First-principles data

Task: estimate the optB88-vdW//rev-vdW-DF2 result for the reaction WOCl4(g) → W(s) + 2 Cl2(g) + 1/2 O2(g) (remark: this method missed its lab check, putting depositions too far uphill).
Answer: electronic energy change of the reaction, ΔE 7.44 eV, thermodynamic driving force as ΔG of reaction at 200 °C, each gas at 1 bar 6.45 eV, thermodynamic driving force as ΔG of reaction at 300 °C, each gas at 1 bar 6.26 eV and thermodynamic driving force as ΔG of reaction at 400 °C, each gas at 1 bar 6.07 eV

Task: estimate the rev-vdW-DF2 result for the surface reaction AlCl3(ads) → AlCl2(ads) + Cl(ads) on NiAl(110) (Al/Ni termination, Al precoverage 12.8 nm⁻²) (surface cell area 0.94 nm²) (remark: the barrier may be too high, as the path starts above the reactants' lowest state; the surface itself rearranges).
Answer: Al–Cl distance in the transition state, breaking bond 3.18 Å, TS imaginary mode frequency with a frozen slab (absolute value) 25 cm-1, net atomic Bader charges summed over the adsorbate in the transition state -1.25 e and zero-point energy contribution to the forward activation barrier -0.02 eV